WC gives WNi4 in I4/m (+3% biaxial strain in the (110) plane) a density of states within about 0.2 eV of the Fermi level of 0.980 states/eV per atom.
r2SCAN-L gives tetragonal Ti6CoPd in I4/mmm a density of states within about 0.2 eV of the Fermi level of 1.206 states/eV per atom.
HSEsol gives hexagonal tungsten monocarbide in P-6m2 (+0.75% biaxial strain in the (11-20) plane) a density of states within about 0.2 eV of the Fermi level of 0.087 states/eV per atom, an energy relative to the unstrained cell of 3.590 meV/atom and a mean in-plane stress, positive in tension of 7.499 GPa.
LDA predicts that cubic Ta7Ni in Im-3m (+2.25% biaxial strain in the (110) plane) has a density of states within about 0.2 eV of the Fermi level of 1.029 states/eV per atom.